We ran MACE-MPA-0 (machine-learned potential) on the point defect V_Ti (q = 0) in orthorhombic TiTaAl4 intermetallic (#74) (24-atom cell, from the pure elements) and found that its formation energy E_f is 1.93 eV.
We ran MACE-MPA-0 (machine-learned potential) on the point defect Th_Co (q = 0) in tetragonal ThCoSi3 (thorium cobalt silicide) (#107) (25-atom cell, from the pure elements) and found that its formation energy E_f is 6.92 eV.
When monoclinic ordered Mg0.25Zn0.75SiO3 (#5) is calculated with SevenNet-0 (machine-learned potential), the bulk modulus B0 is 104 GPa.
We ran GGA-PBEsol on As substituting for Si (next to 1 Mo, 5 Si and 4 W) in W2MoSi6 (Fmmm) (1 in 18) and found that its unit-cell parameter a is 4.539 Å, its unit-cell parameter b is 7.843 Å, its c is 13.62 Å, its mean distance between the dopant and its 10 nearest neighbours is 2.644 Å and its lattice volume change on a per-atom basis is 0.893 %.
When a (001)-oriented surface of orthorhombic FeB (iron monoboride) (#63) (4.4 Å film) is calculated with PET-OMat-S (machine-learned potential), the surface energy σ is 3.09 J/m2.
When a (100) slab of SnSb (tin antimonide) (about 15 Å thick) is calculated with GGA-PBEsol (remark: doubtful: the average over energy may be far from the value at the Fermi level itself, and can even change the other way), the DOS near EF (about ±0.2 eV) is 0.501 states/eV per atom.
We ran GGA-PBEsol on a neutral Sb-on-Se antisite in Sb3AsSe3 (R3m) (28-atom cell) and found that its average outward movement of the atoms coordinating the defect site is 0.094 Å and its displacement d_max of the most displaced host atom is 0.302 Å.
When the point defect V_As (q = 0) (site 2 of 5) in rhombohedral In7P2As5 (#160) (42-atom cell) is calculated with r²SCAN, the maximum atom-resolved spin moment is 0.067 μ_B.
We ran GGA-PBE on the (0001) surface of hcp Cu (P63/mmc) (10.3 Å film) and found that its DOS near EF (about ±0.2 eV) is 0.356 states/eV per atom.
When rhombohedral ScLa2FeO6 (scandium lanthanum iron oxide) (#148) is calculated with GGA-PBEsol (remark: not the ground state), the mean nearest-neighbour (NN) distance of lanthanum for a coordination number of 6 is 2.565 Å.
When monoclinic HfTa2Nb2C5 (hafnium tantalum niobium carbide) (#8) is calculated with GGA-PBE, the DOS near EF (about ±0.4 eV) is 0.303 states/eV per atom.
We ran r2SCAN+D3(BJ) on a neutral Se-on-Sn antisite in TiSnS3Se (P3m1) (24-atom cell, from the pure elements) and found that its formation energy E_f is 2.03 eV.
When the point defect As_Al (q = 0) (site 1 of 8) in monoclinic ordered AlP0.375As0.625 (#8) (32-atom cell, from the pure elements) is calculated with MACE-MPA-0 (machine-learned potential), the formation energy E_f is 1.89 eV.
When a neutral Ti vacancy in HfTiN (Cmmm) (24-atom cell) is calculated with GGA-PBE, the DOS near EF (about ±0.4 eV) is 0.553 states/eV per atom.
When HgBa2CuO4 (P4/mmm) is measured, a = 3.86, c = 9.5 Å (Hg-1201). We ran GGA-PBEsol on tetragonal HgBa2CuO4 (mercury barium copper oxide) (#123) and found that its unit-cell parameter a is 3.865 Å and its c is 9.574 Å.
When tetragonal YGa2ScN4 (yttrium gallium scandium nitride) (#111) is calculated with GGA-PBEsol, the volume per atom is 13.6 Å³/atom.